Q: What does r²SCAN on HSE06 geometries give for Ga on Al's site next to Y on Al's site in α-Al2O3 (R-3c) (charge +1, spin 1/2, about C1 symmetry, nucleus: O with 2 Al at 1.86 to 1.94 Å, 1 Ga at 1.94 Å and 1 Y at 2.13 Å, 2.32 Å from the atom with the most spin) (remark: in a test radical the isotropic part was over 25% off the all-electron value)?
A: The ¹⁷O isotropic hyperfine coupling constant is -33.4 MHz and the anisotropic ¹⁷O hyperfine coupling constant b (A∥ = a + 2b) is -24.8 MHz.

Task: estimate the r²SCAN on HSE06 geometries result for a nearest-neighbor N_O–Zr_Hf pair in HfO2 (Pca21) (charge 0, spin 1/2, on the O site with 3 Hf at a mean 2.10 Å, about C1 symmetry, nucleus: O with 4 Hf at 2.13 to 2.24 Å, 2.78 Å from the atom with the most spin) (remark: the electron may be partly the host's own; in a test radical the isotropic part was over 25% off the all-electron value).
Answer: ¹⁷O isotropic hyperfine coupling constant -11.8 MHz and anisotropic ¹⁷O hyperfine coupling constant b (A∥ = a + 2b) -4.51 MHz

Q: What does PBEsol on HSE06 geometries give for Pt on Zr's site in monoclinic ZrO2 (P21/c) (charge -1, spin 1/2, about C1 symmetry, nucleus: O with 1 Pt at 1.99 Å and 2 Zr at 2.06 to 2.09 Å, 1.99 Å from the atom with the most spin) (remark: this charge is never the stable one)?
A: The ¹⁷O isotropic hyperfine coupling constant is -5.09 MHz, the anisotropic ¹⁷O hyperfine coupling constant b (A∥ = a + 2b) is -2.56 MHz, the eQV_zz/h at the ¹⁷O nucleus is -5.87 MHz and the Voronoi atomic spin population ρ is 0.014 electrons.